Mo2Ir (#225); WC; DOS near E_F (about ±0.2 eV): 0.989 states/eV per atom; mean Fermi velocity ⟨v_F⟩: 3.766 10⁵ m/s
MoReS4 (#187), at 1 GPa; rev-vdW-DF2; DOS near E_F (about ±0.2 eV): 0.588 states/eV per atom; maximum local spin moment: 0.000 Bohr magnetons
TiMoN2 (#187), -1.5% biaxial strain in the (0001) plane, other dimensions held; DFT (PBEsol); DOS near E_F (about ±0.2 eV): 0.504 states/eV per atom; strain energy per atom: 9.915 meV per atom; direction-averaged in-plane stress σ_ip (positive for tension): -10.99 GPa
CrRh3 (Pm-3m); DFT (r2SCAN); DOS near E_F (about ±0.2 eV): 1.018 states/eV per atom; mean Fermi velocity ⟨v_F⟩: 4.788 10⁵ m/s; spin polarization near the Fermi level: 22.34 %; maximum local spin moment: 2.936 Bohr magnetons